Computed values

We ran HSE06+BSE on thortveitite-type Sc$_2$Ge$_2$O$_7$ and found that its median photon energy hν for optical transitions is 8.166 eV.
We ran optB86b-vdW on Mg4LaGa3 (P4/mmm) and found that its heat of formation is -0.35 eV per atom.
Experimentally, GdTlSe2 (R-3m) has a = 4.23, c = 23.13 Å (α-NaFeO2 type). Experimentally, GdTlSe2 (monoclinic) has a density of 7.13 g/cm³ (X-ray). When GdTlSe$_2$ (R$\bar{3}$m, no. 166) is calculated with PBEsol, the lattice parameter a is 4.149 Å, the c-axis lattice parameter is 22.77 Å, the D$_{calc}$ is 7.623 g/cm^3 and the mean nearest-neighbour (NN) spacing is 2.971 Å.
When Pt$_5$Al (Cmmm, no. 65) is calculated with r2SCAN, the atomic volume is 14.9 Å^3/atom.
When TiOF (P41212) is calculated with MACE-MPA-0 (machine-learned potential), the atomic volume is 11.8 Å^3/atom.
When CoNi$_4$Cu$_3$ (P2/m, no. 10) is calculated with HISS (remark: doubtful), the atomic volume is 12.0 Å^3/atom.
We ran HSE06 on Pt$_2$Zn (P6$_3$/mmc, no. 194) (remark: without LO-TO splitting) and found that its highest-frequency Γ mode without LO–TO splitting is 211 1/cm.
When La$_4$RhAg$_3$ (Pmm2, no. 25) is calculated with PET-MAD-S 1.6 (machine-learned potential), the isotropic shear modulus μ (Hill approximation) is 13.42 GPa, the E$_{VRH}$ is 36.98 GPa, the VRH Poisson's ratio is 0.377, the polycrystalline longitudinal elastic wave velocity v$_l$ is 3.022 km/s, the transverse wave speed c$_T$ in a polycrystalline solid is 1.341 km/s and the Debye temperature derived from elastic moduli is 149.6 K.
When MgZrF$_6$ (P4/mmm, no. 123) (P4/mmm order with 67% unlike pairs) is calculated with HSE06, the computed band gap E$_g$ is 6.61 eV.
We ran PBEsol on WAs (I4$_1$md, no. 109) (on the lattice of TaAs) (remark: without LO-TO splitting) and found that its highest-frequency Γ mode without LO–TO splitting is 257 1/cm.
When CsIBr (C2/m, no. 12) (C2/m order with 100% unlike pairs) is calculated with PBEsol (remark: doubtful), the m$_e$* is 3.20 m_e.
When Ba$_2$SrSb$_2$ (P$\bar{3}$m1, no. 164) is calculated with PET-OMat-S (machine-learned potential), the softest optical mode frequency at q = 0 (negative if unstable) is 55.47 1/cm.
We ran PET-MAD-S 1.6 (machine-learned potential) on Cu4PbSiS4Se2 (Cm) and found that its incompressibility is 64 GPa.
We ran vdW-DF-cx on Co$_2$Ga$_3$ (P$\bar{3}$m1, no. 164) (+2% uniaxial strain along [0001]) and found that its computed band gap E$_g$ is 0.00 eV.
We ran r²SCAN+rVV10 on Fe3PbTe2 (P63/mmc) and found that its magnetic moment per atom is 1.37 Bohr magnetons per atom.
We ran PBEsol on PdCu$_4$ (C2/m, no. 12) and found that its density of states within about 0.2 eV of the Fermi energy is 0.325 states/eV per atom.
We ran PBEsol on CaLaAgSSe$_2$ (Cmcm, no. 63) and found that its Debye temperature derived from elastic moduli is 227.3 K.
When KMgBiI$_6$ (P312, no. 149) (at 3 GPa) is calculated with rSCAN, the m$_e$* is 0.68 m_e.
When Co$_2$Pd$_3$Ni$_3$ (Pm, no. 6) is calculated with HSE06, the magnetic moment per atom is 1.01 Bohr magnetons per atom.
When BaAg$_2$TiTeS$_2$Se (P1, no. 1) is calculated with HSE06, the computed minimum direct band gap is 1.940 eV and the directionally averaged hole effective mass (harmonic mean) is 0.644 m_e.
When Ga$_6$Se$_5$S (P3m1, no. 156) is calculated with rev-vdW-DF2, the atomic volume is 24.4 Å^3/atom.
We ran r2SCAN on CrIr$_3$ (P6$_3$/mmc, no. 194) and found that its magnetic moment per atom is 0.24 Bohr magnetons per atom.
When Mg2PbHg4Se7 (R3m) (at 4 GPa) is calculated with PBEsol, the computed band gap E$_g$ is 0.00 eV.
When Zr2CuAs2 (P63/mmc) is calculated with r2SCAN, the density of states within about 0.2 eV of the Fermi energy is 0.522 states/eV per atom, the isotropic shear modulus μ (Hill approximation) is 55.70 GPa, the E$_{VRH}$ is 146.5 GPa, the elastic stiffness constant C$_{11}$ is 212.5 GPa, the elastic stiffness constant C$_{12}$ is 107.8 GPa and the elastic stiffness constant C$_{13}$ is 104.0 GPa.